At the r2SCAN level, Hg2RbO2 (P-1, triclinic) shows an E_f of -0.70 eV/atom.
According to r2SCAN, In3Pd4MgBa2 (P-4m2, tetragonal) has an ωp of 4.26 eV, a root-mean-square Fermi velocity of 5.53 ×10⁵ m/s, a ρλ of 16.1 ×10⁻¹⁶ Ω m², a lowest plasma frequency ωp of 3.61 eV, a maximum plasma frequency of 4.55 eV and a ρ0λ along the best axis of 13.9 ×10⁻¹⁶ Ω m².
At the r2SCAN level, iridium-193 Mössbauer spectra of IrRhNi2 (I-4m2, tetragonal) shows an Ir isomer shift δ (vs. Ir metal) of 0.85 mm/s.
At the r2SCAN+U level, CeMo2SbO9 (C2/c) shows an unsigned on-site spin magnetic moment (Ce, w/ SOC) of 0.93 μB and a total spin moment M_spin with spin–orbit coupling (SOC) of 0.99 μB per formula unit.
At the r2SCAN+U level, CaMn2P4O14 (P1, triclinic) shows a theoretical E_gap of 1.39 eV.
According to r2SCAN, CsHgRhF6 (P312) has a number of 2p electrons per fluorine atom in filled states of 5.6 and a F 2p-band center vs. VBM (occupied states) of -4.16 eV.
According to r2SCAN, RhNi2MgN (P4/mmm, tetragonal) has a modulus of the nitrogen nuclear quadrupole coupling e²Qq/h of 0.365 MHz and a highest NQR transition frequency for N of 0.274 MHz.
According to r2SCAN+rVV10, antimony-121 Mössbauer spectra of Au3K3Sb2 (R-3m, rhombohedral) has a Sb isomer shift relative to InSb of 0.73 mm/s, a Sb quadrupole coupling constant of -1.65 mm/s, an electric field gradient Vzz at Sb of 3.76 ×10²¹ V/m² and a (Vxx − Vyy)/Vzz at the Sb site of 0.00.
At the r2SCAN level, Cu2PdSc3 (P-3m1, trigonal) shows a DOS at EF of 0.64 per eV per atom.
At the r2SCAN level, GaVHf (Imma, orthorhombic) shows an average volume per atom of 16.9 Å^3/atom.
According to r2SCAN + spin-orbit coupling, silinaite (NaLiSi2O5·2H2O) has a spin-splitting energy ΔE (VB) of 0.00 meV, a k-linear spin-splitting coefficient of the valence band of 0.00 eV Å, a CB spin splitting of 0.00 meV and a linear spin-splitting coefficient of the conduction band of 0.00 eV Å.
According to r2SCAN+rVV10 shifted to the HSE06 gap, C3H4KN3OS3 (P-1, triclinic) has a long-wavelength refractive index of 1.98, an ε∞ of 3.91, an index of refraction at 589 nm of 2.09, a static electronic birefringence of 0.529, a birefringence at 589 nm of 0.669 and an Abbe number (νd) of 11.
At the r2SCAN+U level, CoCsF4 (I4/mcm, tetragonal) shows a mean atoms-in-molecules (AIM) basin volume for Cs of 34.5 Å3, a mean atoms-in-molecules (AIM) basin volume for Co of 7.3 Å3 and a mean atoms-in-molecules (AIM) basin volume for F of 15.0 Å3.
At the r2SCAN shifted to the HSE06 gap level, TiYO3F (C2/m, monoclinic) shows a photon energy hν at the 1 per micron onset of direct absorption of 5.34 eV, a theoretical absorption onset relative to the band gap of 0.07 eV, a photon energy hν at the 10 per micron onset of direct absorption of 5.50 eV, an absorption coefficient at 589 nm from direct transitions of 0.00 per μm and a η_max of an ideal 0.5 μm thick solar cell (direct transitions only) of 0.0 %.
At the HSE06 level, LiCrF4 (I41md) shows a theoretical minimum direct band gap of 5.29 eV.
At the r2SCAN level, potassium metavanadate (KVO3) (Pbcm, orthorhombic) shows a stiffness matrix element C44 of 20.8 GPa, a stiffness matrix element C55 of 1.4 GPa and a stiffness matrix element C66 of 31.2 GPa.